Computed values

According to r2SCAN on HSE06 geometries, the Sc–Fe complex (Sc_Ga–Fe_Ga) in wurtzite GaN (charge 0, spin 5/2, about C1 symmetry, nucleus: Ga with 4 N at 1.93 to 1.96 Å, 3.24 Å from the atom with the most spin) has a quadrupole coupling eQVzz/h of ⁶⁹Ga of 4.50 MHz and a net spin on the atom (in its Voronoi cell) of 0.011 electrons.
According to rev-vdW-DF2, the band of the bend of CH bonded to two C and Hf (mixed with the C-C stretch of CH bonded to two C and Hf; the highest in wavenumber of 5 such; 2 modes per cell) at the reacting site after the step O-Hf(C5H5)(NMe2)(OH)* + H2O → O-Hf(C5H5)(OH)2* + HNMe2 (earlier: HfCp(NMe2)3 binds at O-H and loses NMe2 as HNMe2, then H2O replaces the grafted group's NMe2 with OH, releasing HNMe2) on OH-terminated α-cristobalite SiO2(101) with 4.9 single Si-OH groups per nm² (computational cell 1.6 nm² in area) (remark: not checked against measurements; the product may have lower forms) has an infrared intensity (per cell, field normal to the surface) of 0.9 km/mol.
At the HSE06 level, Y on Hf's site next to interstitial H in HfO2 (space group Pca21) (charge -1, spin 1/2, about C1 symmetry, nucleus: O with 4 Hf at 2.12 to 2.25 Å and 1 H at 2.32 Å, 2.32 Å from the atom with the most spin) (remark: this charge is never the stable one; the electron may be partly the host's own) shows an isotropic ¹⁷O hyperfine coupling a of -19.2 MHz, an axial ¹⁷O hyperfine coupling b (A∥ = a + 2b) of -7.22 MHz, a quadrupole coupling eQVzz/h of ¹⁷O of -1.38 MHz, a field-gradient asymmetry η of 0.61, a net spin on the atom (in its Voronoi cell) of 0.043 electrons and a net s spin on the atom (in its PAW sphere) of 0.002 electrons.
At the r2SCAN+rVV10 level, a free-standing (101) film of 6 cation layers cut from tetragonal (P42/nmc) ZrO2 (indexed on a 3.6 × 3.6 × 5.2 Å cell, bare, doped with 2 Ga for Zr and 1 O vacancy per 45 Å² cell, dopants in the second cation layer) (remark: not checked against measurements) shows a mean effective coordination number of Ga of 4.4, a mean bond length of Ga of 1.924 Å, a mean Bader charge of Ga of 1.97 e, a shortest distance from Ga to Ga of 3.49 Å, a shortest distance from Ga to O vacancy of 2.42 Å and a mean change in the bond vectors far from the dopants of 0.05 Å.
According to PBEsol at r2SCAN's lattice, the F–vacancy complex (F_i–Vac_Si) in 4H-SiC (space group P6_3mc) (4H host, defect with charge -2 and Cs point-group symmetry) has a bond length F-C (at the defect) of 1.422 Å.
At the r2SCAN on HSE06 geometries level, Au on Ga's site in zinc-blende GaP (space group F-43m) (charge +1, spin 3/2, about Td symmetry, nucleus: Ga with 4 P at 2.35 to 2.37 Å, 3.85 Å from the atom with the most spin, mean of 12 alike) (remark: the ground state is unsure) shows a net spin on the atom (in its Voronoi cell) of 0.014 electrons.
According to LAK on r2SCAN geometries, an O atom (neighbours Ga at 1.81 Å (which has 4 O), Ga at 1.84 Å (4 O), Zn at 2.11 Å (4 O); 3.52 Å from the defect) at an O vacancy (charge +2; the missing O was bonded to 2 Ga and 1 Zn; nearest metals Zn at 2.5 Å, Ga at 2.9 Å, Ga at 2.9 Å, Zn at 2.9 Å and Ga at 3.1 Å) in amorphous oxide of Ga and Zn in the atomic ratio 1:1 (remark: such values missed their lab check; a learned potential made the glass; includes a lasting rearrangement of the glass) has a quadrupole coupling C_Q of ¹⁷O of 4.10 MHz and a field-gradient asymmetry η of 0.59.
According to RPBE//r2SCAN+rVV10, the reaction O-H* + ZrBr4 → O-ZrBr3* + HBr (first ligand exchange) on monoclinic ZrO2(-111) ALD starting surface with 4.5 bridging hydroxyls (OH) per nm² (slab model with a 1.33 nm² lateral cell) (remark: not checked against measurements) has an adsorption energy before reaction (negative if bound) of -0.73 eV, a reaction energy (from the separated reactants to the separated products) of -0.21 eV, a reaction energy (from the separated reactants to the adsorbed products, before desorption) of -0.31 eV and a desorption energy of the gaseous product of 0.09 eV.
At the LDA on r2SCAN+rVV10 geometries level, a free-standing (100) film of 7 cation layers cut from rock salt (Fm-3m) MgO (3×3 cell, bare, doped with 1 Zn for Mg per 79 Å² cell, dopants in the second cation layer) (remark: the same calculation in r2SCAN+rVV10 missed its lab check) shows a segregation energy from the film's middle (negative if favorable) of -0.050 eV per Zn.
At the PBEsol on HSE06 geometries level, the vacancy–Al complex (Vac_O–Al_Y) in cubic Y2O3 (net charge +1, electron spin 1/2, host Y site with 6 bonds to O averaging 2.28 Å, symmetry close to C1) shows a net spin on all the Al atoms of 0.03 electrons, a net spin on all the O atoms of 0.31 electrons and a net spin on all the Y atoms of 0.66 electrons.
According to r2SCAN+rVV10, the band of the bend of OH bonded to three Mo (the lower in wavenumber of 2 such; one mode per cell) at the reacting site before the step OH* → O* + H* (earlier: OH is adsorbed alone) on clean Mo(110) (computational cell 1.1 nm² in area) (remark: not checked against measurements) has an infrared intensity (per cell, field normal to the surface) of 0.7 km/mol.
According to optB88-vdW//rev-vdW-DF2, the surface reaction CH3CH2OH* → CH3CH2O* + H* over Rh(111) at a Me-amd coverage of 2.5 per nm² (1.57 nm² cell, Me-amd: N,N'-dimethylacetamidinate) (remark: the same calculation in rev-vdW-DF2 missed its lab check on clean surfaces' barriers; it binds differently on the clean surface; the clean surface's cell may differ in width) has an energy of the transition state less that on the clean surface, both relative to the gas of -0.22 eV.
At the r2SCAN-D4//ωB97X-D3(BJ) level, the gas-phase dissociative ionization e⁻ + SnF(hmds) → Sn(hmds)⁺ + F + 2 e⁻ (hmds: bis(trimethylsilyl)amido) (remark: not checked against measurements) shows a thermochemical threshold energy at 0 K of 11.02 eV.
According to r2SCAN, one additional Y atom in an sp²-bonded amorphous BN network (total charge +1, sample mean over the set of cells) (remark: the glass is a bond-switching model) has a Bader charge of Y (at the transition state of migration) of 2.11 e, a net spin moment (at the transition state of migration) of 0.0 μB, a distance from Y to its nearest atom (at the transition state of migration) of 2.19 Å and a strain energy of the glass (at the transition state of migration) of 4.05 eV.
At the transition-state theory on r2SCAN-D4//PBE0-D3(BJ) level, the gas-phase reaction TaMe5 + H2O → TaMe4(OH) + CH4 (remark: not checked against measurements; the barrier from the reactants' complex may be much higher) shows a log10 of the rate per molecule in s⁻¹ under 100 Pa of the co-reactant (200 °C) of 1.5, a log10 of the rate per molecule in s⁻¹ under 100 Pa of the co-reactant (300 °C) of 1.6 and a log10 of the rate per molecule in s⁻¹ under 100 Pa of the co-reactant (400 °C) of 1.6.
At the HSE06 level, a Hf atom (bonded to 6 O at 2.01 to 2.24 Å; 2.5 Å from the defect's centre; 4.3 Å into the amorphous HfO2 from the interface) at an O vacancy (charge +2; 3.1 Å into the amorphous HfO2 from the interface) in a stack of bilayer of a-HfO2 on top of a-InGaZn4O7 (remark: one small model of the interface; includes a wider rearrangement of the stack) shows an intrinsic-atomic-orbital (IAO) charge of Hf (ground state) of 1.52 e.
At the HSE06 level, the Zr–Ca complex (Zr_Al–Ca_Al) in alpha-Al2O3 (space group R-3c) (charge +2, spin 1, about C1 symmetry, nucleus: O with 4 Al at 1.87 to 2.19 Å and 1 O at 2.14 Å, with the most spin, mean of 2 alike) shows a principal ¹⁷O hyperfine value (smallest in size) of 11.7 MHz, a principal ¹⁷O hyperfine value (middle in size) of 11.8 MHz, a principal ¹⁷O hyperfine value (largest in size) of -110 MHz and a core-polarization part of the isotropic ¹⁷O hyperfine coupling of 34.2 MHz.
According to r2SCAN, an In atom (neighbours O at 2.13, 2.16, 2.19, 2.21 and 2.28 Å; H at 1.97 Å; nearest metal In at 3.23 Å; 1.97 Å from the defect) at an O vacancy holding one H (charge +1; as H on metal; the missing O was bonded to 4 In; nearest metals In at 2.2 Å, In at 2.3 Å, In at 2.3 Å, In at 2.4 Å and In at 3.6 Å) in amorphous oxide of In and Ga in the atomic ratio 3:1 (remark: such values missed their lab check, which had only other elements; a learned potential made the glass; the sign means little, as η is near 1) has a quadrupole coupling C_Q of ¹¹⁵In of -104 MHz and a field-gradient asymmetry η of 0.90.
According to DD-PBE0 on HSE06 geometries, the Zn–Zn complex (Zn_Ga–Zn_Ga) in monoclinic Ga2O3 (net charge -1, spin state S = 1/2, lattice sites: Ga (4 × O, d_avg = 1.84 Å) and Ga (4 × O, d_avg = 1.84 Å), symmetry ~Cs) has a net spin on all the Ga atoms of -0.01 electrons, a net spin on all the O atoms of 1.00 electrons and a net spin on all the Zn atoms of 0.01 electrons.
At the rev-vdW-DF2 level, a single Sb atom adsorbed on the distorted bare (100) surface of cubic TaN (remark: the same calculation in r2SCAN+rVV10 missed its lab check on barriers; a lower route may have been missed; a soft, vacancy-free slab, unlike the real crystal) shows a hopping diffusion barrier in the easiest direction of 0.395 eV and a hopping diffusion barrier in the second easiest direction of 0.515 eV.
According to BEEF-vdW on rescaled rev-vdW-DF2 geometries, hydrogen outdiffusion at the ruthenium (10-11) surface (10 H* per cell, areal density 15.1 nm⁻², weakest-binding H emerging from its minimum-energy site ≤ 2.15 Å deep to its minimum-energy surface site, other H* staying adsorbed) (remark: not checked against measurements; the saddle leads to a state with another adatom moved) has an overall barrier (without zero-point energy) of 0.42 eV.
According to r2SCAN, Sn diffusion via vacancies in hexagonal Zr (space group P6_3/mmc) (replacing zirconium, with a zirconium-site vacancy as its partner) has a magnetic moment of Sn (at the transition state) of 0 μB, a relaxation volume (at the transition state) of -10.1 Å³ and a shortest Sn-Zr distance (at the transition state) of 2.90 Å.
According to TASK, oxygen vacancy near the a-SiO2/a-InGaZnO4 interface (model 2) (distance from interface 1 into the amorphous InGaZnO4: 1.2 Å) (remark: one site in one model; shallow levels aren't counted; the defect moves or rebonds away from this site; a lower structure may be missing) has a stable charge across the gap of amorphous InGaZnO4 of 2 e.
At the r2SCAN + T-matrix and Boltzmann transport level, a P interstitial defect (P_i) in diamond-cubic Ge (charge state -1, free-carrier scattering neglected, defect concentration 1 × 10²⁰ cm⁻³) (remark: this method missed its lab check on dopants that give free carriers; rough, as its electronic state depends on the k-points; rough, as an atom is too loosely held to be harmonic; sensitive to a small gap between the defect's levels) shows a reduction of the lattice thermal conductivity at 300 K of 43 % and an added thermal resistivity at 300 K of 12 m K/kW.
According to rev-vdW-DF2 on r2SCAN+rVV10 geometries, the reaction Ge-Ge + H2 → Ge-H + H-Ge of one molecule with one Ge-Ge bond in GeSe with an amorphous structure (at one 2.7 Å bond selected for low transition-state energy, attacked Ge coordinated by 3 Se and 1 Ge, leaving Ge by 2 Se and 2 Ge, its other bonds at 101°, 113° and 127° to the breaking bond) (remark: the same calculation in r2SCAN+rVV10 missed its lab check on reaction energies; a learned potential made the glass; other bonds change too) has a reaction energy (from the free gas and the empty glass, negative if favourable) of 0.67 eV.
At the HISS level, O-site N near the a-HfO2/a-InGa3Zn2O8 interface (at a depth of 1.5 Å in amorphous InGa3Zn2O8 from interface 1, with 2 Ga and 1 Hf nearest neighbors) (remark: one site in one model; shallow levels aren't counted; a nearby site is lower; a lower state of another sort isn't counted; includes a wider rearrangement of the stack; a more oxidized form may be more stable; its depth differs with its charge) shows a stable charge with the Fermi level at the VBM of amorphous InGa3Zn2O8 of 5 e and a stable charge with the Fermi level at the CBM of amorphous InGa3Zn2O8 of -1 e.
According to PBEsol, a Ti vacancy in a stack of amorphous HfO2 and amorphous SiO2 between TiN(001) electrodes with 1.7 more O per nm² (4.2 Å inside the electrode from interface 1 (with the amorphous HfO2), at a site bonded to 6 N, 8.6×10¹³ per cm²) (remark: one site in one model; not checked against measurements) has a formation energy at the electrode's Fermi level (against hcp Ti) of 3.58 eV.
According to RPBE + harmonic transition-state theory on rescaled rev-vdW-DF2 geometries and vibrations, near-surface O diffusion into the Si-terminated ZrSi2(021) slab (axes c < a < b, the most weakly bound atom of an adsorbed layer of 4.9 O atoms/nm² (3 per cell), with the others left on the surface, from its most stable site up to 2.58 Å deep to that 2.58 to 5.16 Å deep) (remark: not checked against measurements) has a log10 of the rate constant in s⁻¹ (200 °C) of 0.1, a log10 of the rate constant in s⁻¹ (300 °C) of 2.3 and a log10 of the rate constant in s⁻¹ (400 °C) of 3.9.
At the LAK on r2SCAN geometries level, an O atom (bonded to 1 In and 2 Ga at 1.82 to 2.27 Å) in amorphous oxide of In and Ga in the atomic ratio 1:1 (quenched sample no. 6, free of defects) (remark: such values missed their lab check; a learned potential made the glass) shows a quadrupole coupling C_Q of ¹⁷O of -3.68 MHz.
At the transition-state theory on r2SCAN+rVV10 with RPBE's prefactor level, a single Ti adatom on Co(0001) under 1.5% of biaxial tension (remark: not checked against measurements; only a scale, as the barrier is under 3 kT) shows a rate per path of hopping in the easiest direction (250 °C) of 1.7e+11 s⁻¹ and a rate per path of hopping in the easiest direction (400 °C) of 3.2e+11 s⁻¹.
At the ωB97X-D3(BJ) level, the transition state of the gas-phase protolysis Cu(dmap)2 + CH3CH(CH3)OH → Cu(CH3CH(CH3)O)(dmap) + Hdmap (doublet path; Hdmap: 1-dimethylamino-2-propanol, dmap: 1-dimethylamino-2-propoxide) shows a H-O distance (forming bond) of 1.12 Å and a H-O Mayer bond order (forming bond) of 0.62.
At the HSE06-D3(BJ)//r2SCAN+rVV10 level, the reaction HCl(g) → Cl* + H* (dissociative adsorption) at the two atoms of one dimer (bare As and bare As) on adsorbate-free InAs(001)-β2(2×4) (top-dimer site, 2.96 nm² simulation cell) (remark: r2SCAN+rVV10 missed its lab check on barriers) shows an activation barrier (from the adsorbed state) of 1.11 eV, a transition-state energy (relative to the separated reactants) of 0.73 eV and a reverse barrier of 0.22 eV.